Crystal	Space group	System	Functional	Volume [Å3/atom]
ScZnAlO4	R3m, no. 160	(0001) in-plane biaxial strain of -1.5%	DFT-LDA	10.3
ordered PbTe0.5S0.5	R-3m, no. 166	-	DFT (PBE)	31.4